Simulation summary

[DFT (r2SCAN)] triclinic Cs₂In₂(Te₄O₁₀)(TeO₃)₂ [P-1, No. 2]: electronic contribution to the dielectric constant = 3.51, ionic dielectric constant = 5.93, index of refraction (n) = 1.87, n_max − n_min = 0.188, reflectivity below the band gap = 0.093, αel = 52.1 Å³ per formula unit
[hybrid DFT (HSE06)] cubic perovskite BaPaO₃: electronic contribution to the dielectric constant = 4.26, index of refraction (n) = 2.06, n_max − n_min = 0.000, reflectivity below the band gap = 0.121, αel = 11.3 Å³ per formula unit
[hybrid DFT (HSE06)] triclinic KLi₃GeO₄ [P-1, No. 2]: electronic contribution to the dielectric constant = 2.69, index of refraction (n) = 1.64, n_max − n_min = 0.008, reflectivity below the band gap = 0.059, αel = 8.80 Å³ per formula unit
[hybrid DFT (HSE06)] rhombohedral Ge₂SeS [R3m, No. 160]: electronic contribution to the dielectric constant = 8.10, index of refraction (n) = 2.85, n_max − n_min = 0.404, reflectivity below the band gap = 0.230, αel = 16.7 Å³ per formula unit